DFT results

According to Stillinger-Weber (force field), Cd$_2$Hg$_2$S$_3$Se (P3m1) ((10$\bar{1}$0) plane strained biaxially by -1%) has a volume of 25.4 Å³ per atom.
At the DFT (PBEsol) level, PdNi3Si4 (Pm) (+1.5% biaxial strain in the (001) plane) shows a volume of 12.7 Å³ per atom.